First-principles data

RbAsF4 (P21) by r2SCAN meta-GGA → volume 18.3 Å³/atom
NaPb$_{2}$LaBr$_{8}$ (P2/m, #10) by r2SCAN+rVV10 → mean electron mass 2.40 m_e
Y$_{4}$Bi$_{2}$SbSe (P2/m, #10) by r2SCAN+rVV10 → absorption of a small sphere in water (400 to 700 nm) 11 μm²/μm³, absorption of a small sphere in water (700 to 1350 nm) 5.6 μm²/μm³
RbBe$_{4}$(BO$_{3}$)$_{3}$ (Pnma, #62) by r2SCAN meta-GGA → calculated band gap 5.84 eV
Gd$_{6}$TcO$_{12}$ (R$\bar{3}$, #148) by r2SCAN meta-GGA → energy of formation -3.29 eV/atom
MoNi$_{2}$Si$_{2}$ (P4/mbm, #127) by r2SCAN meta-GGA → shear modulus 122 GPa, Young's modulus 312 GPa, Poisson ratio 0.28, density 7.56 g/cm³, hydrostatic bulk modulus 233 GPa, universal anisotropy index 0.10
Co$_{2}$OF$_{3}$ (C2/m, #12) by r2SCAN+U shifted to the HSE06 gap → refractive index at long wavelengths 2.02, electronic permittivity 4.09, refractive index at 589 nm 2.47, birefringence at long wavelengths 0.145, birefringence at 589 nm 0.516, onset of direct absorption at 1 per μm 2.16 eV
K$_{2}$MnTiS$_{4}$ (Fddd, #70) by r2SCAN+rVV10 → mean electron mass 2.60 m_e
Ru$_{5}$RhGa$_{6}$ (Immm, #71) by r2SCAN meta-GGA → electrons per atom (filled shells, Ga 4p) 2.0, band centre from the Fermi level (filled shells, Ga 4p) -4.04 eV
Sr$_{4}$CoFeO$_{8}$ (Cmmm, #65) by HSE06 hybrid DFT → sizes of the largest moments within atomic spheres (Fe) 3.00 μB, sizes of the largest moments within atomic spheres (Co) 2.92 μB, sizes of the largest moments within atomic spheres (O) 0.18 μB
PbCdMn$_{2}$Br$_{8}$ (P2/m, #10) by r2SCAN+U+rVV10 → electron mass (at 14° from the normal to the bc plane) 0.60 m_e, electron mass (along b) 0.88 m_e, electron mass (at 14° from c) 1.1 m_e
Rh$_{2}$InSi (Pmmn, #59) by r2SCAN meta-GGA → states at the Fermi level per eV per atom of its element (Rh 4d) 0.28, states at the Fermi level per eV per atom of its element (In 5s) 0.044, states at the Fermi level per eV per atom of its element (In 5p) 0.29, states at the Fermi level per eV per atom of its element (Si 3p) 0.14
YAgSi$_{2}$ (Cmcm, #63) by r2SCAN meta-GGA → elastic constant (C11) 155 GPa, elastic constant (C12) 71.6 GPa, elastic constant (C13) 55.3 GPa, elastic constant (C22) 190 GPa, elastic constant (C23) 80.5 GPa, elastic constant (C33) 159 GPa
CsOsTeO$_{6}$ (Imma, #74) by r2SCAN meta-GGA → electron density of states mass 1.1 m_e, effective density of conduction states at 300 K 2.9e+19 per cm³, distance to the next conduction band of its spin 0.39 eV, hole mass 4.2 m_e, hole density of states mass 7.6 m_e, effective density of valence states at 300 K 5.3e+20 per cm³
MnSn$_{2}$(BO$_{3}$)$_{2}$ (C2/m, #12) by r2SCAN+U+rVV10 → volume 13.2 Å³/atom
NaAgMnBr$_{4}$ (Imma, #74) by r2SCAN+U+rVV10 → field gradient Vzz (Mn) 0.137 ×10²¹ V/m², field gradient's asymmetry (Mn) 0.12, quadrupole coupling size (Mn) 1.10 MHz, highest NQR line (Mn) 0.328 MHz